{"formula": "monoclinic PdPtS4", "sg": "#10", "case": "atomically thin sheet, 2 layers", "xc": "PBE+D3(BJ)", "cleavage energy [J/m2]": 0.7}
{"formula": "monoclinic Cs2Ge2Br3I3", "sg": "#8", "case": "neutral Br self-interstitial, 30-atom cell", "xc": "DFT-PBEsol", "largest shift of a host atom [Å]": 1.088}
{"formula": "monoclinic Sn4Pb2Se3Te3", "sg": "#10", "case": "Au-for-Sn substitution (site 2 of 2), 1 in 8", "xc": "DFT-PBEsol", "substitution energy [eV]": 1.2}
{"formula": "C15 LaMg2", "sg": "#227", "case": "Cd-for-Mg substitution, 1 in 16", "xc": "DFT-r2SCAN", "lattice constant a [Å]": 8.754, "mean distance from the doped site to its 6 nearest neighbours [Å]": 3.070, "change in volume per atom [%]": -0.988}